* B2 LuAu (No. 221), (110) face, 14.8 Å thin film: WC (remark: doubtful: it includes the strain energy of another functional's geometry) surface energy σ 1.21 J/m²
* SrCu₂Ge₂ (No. 139), (100) face, 6.3 Å thin film: GGA-PBEsol average nearest-neighbor distance 2.562 Å, slab thickness between the outermost nuclei 4.528 Å, minimum interatomic distance 2.381 Å
* ordered Sr₀.₅Ca₀.₅ (No. 123), (110) face, 11.5 Å thin film: GGA-PBE average nearest-neighbor distance 3.980 Å, slab thickness between the outermost nuclei 8.794 Å, minimum interatomic distance 3.917 Å
* Ruddlesden–Popper Sr3Ti2O7 (I4/mmm), La substituting for Sr (12-fold site), 1 in 12: SevenNet-0 (machine-learned potential) substitution energy -1.33 eV